crystal  space group  case  method  remark  result
Rh2PdZn9  P4/mmm, No. 123  neutral v_{Zn} defect (site 4 of 4), calculated in a cell of 48 atoms  r²SCAN  -  near-Fermi-level density of states (DOS, window half-width ≈ 0.4 eV) 0.381 states/eV per atom
VRh3Ga2  P4/mmm, No. 123  (110) face, 4.0 Å thick layer  r²SCAN+SOC  -  near-Fermi-level density of states (DOS, window half-width ≈ 0.2 eV) 0.941 states/eV per atom
Ir2RhGa6  P-3m1, No. 164  neutral Ga_{Rh} defect, calculated in a cell of 36 atoms  GGA-PBEsol  -  near-Fermi-level density of states (DOS, window half-width ≈ 0.4 eV) 0.427 states/eV per atom
VMoCu10  C2/m  -  MACE-MPA-0 (machine-learned potential)  -  shear modulus (VRH average) 45.46 GPa; VRH-averaged elastic modulus E 122.4 GPa; highest Γ-point phonon frequency of the simulation cell 230.6 cm⁻¹; Hill-averaged Poisson ratio 0.346; longitudinal wave speed c_L in a polycrystal 4.757 km s⁻¹; transverse elastic wave velocity in the polycrystal 2.307 km s⁻¹
Ti4GeN2  Cmcm, No. 63  -  r²SCAN+D3(BJ)  -  near-Fermi-level density of states (DOS, window half-width ≈ 0.4 eV) 0.466 states/eV per atom
Mo15Si2Sb10  Cm, No. 8  middle impurity pair  r²SCAN  -  near-Fermi-level density of states (DOS, window half-width ≈ 0.4 eV) 0.517 states/eV per atom; E_int of the pair (< 0 for attraction) -0.104 eV
AgCu2  Fd-3m  neutral Ag-on-Cu antisite, 48-atom cell, Cu-rich  HSE06  doubtful: it includes the strain energy of another functional's geometry  ΔE_f 0.38 eV
CaSn2Te3  P-3m1, No. 164  -  r²SCAN  -  directionally averaged hole effective mass (harmonic mean) 0.127 m_0
CoPtCuAl5  P4mm, No. 99  -  MACE-MPA-0 (machine-learned potential)  -  volume per atom 14.0 A^3/atom
ZrCd3  Pm-3m  neutral C interstitial, 32-atom cell, Cd-rich  GGA-PBEsol  -  ΔE_f 0.49 eV
HoFe3BC  P63/mmc, No. 194  -  GGA-PBEsol  -  crystallographic density D_x 9.599 g/cm³; average nearest-neighbor distance 2.168 Å; unit-cell parameter a 4.977 Å; length of lattice vector c 5.730 Å; mean B–neighbor distance (6 nearest neighbors) 2.029 Å; mean C–neighbor distance (6 nearest neighbors) 2.029 Å
ScRhAu2  I4/mmm, No. 139  (100) face, 5.8 Å thick layer  HSE06  doubtful: it includes the strain energy of another functional's geometry  surface energy σ 1.80 J/m2
MgCd2ZnSe4  P-42m, No. 111  neutral v_{Mg} defect, 32 atoms per supercell, pure elements as reference  PET-OMat-S+D3(BJ) (machine-learned potential)  -  ΔE_f 4.45 eV
MgY3Pd2CuAl2  Amm2, No. 38  (010) face, 12.3 Å thick layer  vdW-DF-C09  -  E_vac − E_F 2.62 eV
Mg2Al2Se3Te2  P-3m1, No. 164  neutral Al_{Mg} defect, calculated in a cell of 36 atoms  PBE0  doubtful  calculated widest band gap in the vicinity of the Fermi level 2.134 eV; total magnetic moment per cell 0.500 μ_B; largest atomic spin magnetic moment 0.026 μ_B
Pd6InSb  P4/mmm, No. 123  neutral In_{Sb} defect, calculated in a cell of 32 atoms  r²SCAN  -  near-Fermi-level density of states (DOS, window half-width ≈ 0.4 eV) 0.550 states/eV per atom
Mn  Cmcm  (001) surface, 13.1 Å film  PET-MAD-S 1.6 (machine-learned potential)  -  surface energy σ 3.43 J/m2
Li4SO3H4  Pm, No. 6  -  HSE06  -  crystallographic density D_x 1.619 g/cm³; average nearest-neighbor distance 1.376 Å; unit-cell parameter a 4.668 Å; b-axis lattice constant 5.258 Å; length of lattice vector c 4.705 Å; conventional-cell β 96.55 degrees
Nb3N2  R-3c  (10-11) surface, 6.5 Å film  r²SCAN  -  near-Fermi-level density of states (DOS, window half-width ≈ 0.2 eV) 0.562 states/eV per atom
Fe11Si  Cmmm, No. 65  (010) face, 11.8 Å thick layer  r²SCAN  -  net magnetization 2.39 Bohr magnetons per atom
BaMgAu2Zn  I-4m2, No. 119  (100) face, 6.5 Å thick layer  GGA-PBEsol  -  surface energy σ 0.80 J/m2
LaZr4Se8  R-3m, No. 166  -  r²SCAN+SOC  -  near-Fermi-level density of states (DOS, window half-width ≈ 0.4 eV) 0.421 states/eV per atom
Ti2SnN  R3m, No. 160  -  r²SCAN  -  near-Fermi-level density of states (DOS, window half-width ≈ 0.2 eV) 0.575 states/eV per atom; Fermi velocity averaged over the Fermi surface 3.856 10⁵ m/s
fluorite-type PtIn2  -  Fe_{In} defect, 1-in-16 replacement  r²SCAN  doubtful  total magnetic moment per cell 2.911 μ_B